Simulation summary

According to r²SCAN, a neutral O vacancy in orthorhombic Mg2IrO4 (space group C2221) has a vacancy-induced change in total magnetic moment of 0.00 Bohr magnetons.

At the the study of adsorption in HSE06 (starting from r²SCAN+rVV10's structures) level, the (010) surface of Li2CdGeS4 (space group Pmn21) shows a ΔE_H* (HSE06) of 1.35 eV.

At the HSE06 level, orthorhombic Ca2CdSbP (space group Cmc21) shows a calculated min. direct gap of 1.31 eV and a calculated band gap including spin-orbit coupling of 0.94 eV.

At the r²SCAN level, the (0 1 1) surface of triclinic La2Mo2O9 (lanthanum dimolybdate) (space group P1) shows a surface energy per unit area of 0.6 J/m^2.

At the r²SCAN level, cubic Y4RhAg (space group F-43m) shows a cell volume per atom of 26 Å3/atom.

At the r²SCAN level, rhombohedral Y4Se3S (space group R-3m) shows a cell volume per atom of 23 Å3/atom.

According to r²SCAN+U+rVV10, cubic Ca6MoO8 (space group Fm-3m) has a density ρ of 3.66 g/cm3 and an energy above the convex hull of competing phases of 18 meV per atom.

According to r²SCAN+U, grattarolaite (Fe3O3(PO4)) has a K_0 of 155 GPa.

At the r²SCAN level, interstitial Ne in GdZrCu4Si4 (space group P4/mmm) shows a Ne–host binding energy for a single guest atom of -5.32 eV, a ΔV_rel(Ne_i) of 20.6 Å3 and a ΔM_tot of the cell on adding one Ne atom of 0.01 Bohr magnetons.

At the r²SCAN level, the Ne interstitial in calcium monoaluminate-II shows a Ne–host binding energy for a single guest atom of -0.83 eV, a ΔV_rel(Ne_i) of 23.7 Å3 and a ΔM_tot of the cell on adding one Ne atom of 0.00 Bohr magnetons.

According to PBEsol, tetragonal Ti2ZnAl (space group P4/mmm) has a K_0 of 122 GPa.

At the r²SCAN level, the (130) surface of SrLu2O4 (space group Cmcm) shows an E_vac − E_VBM of 4.2 eV.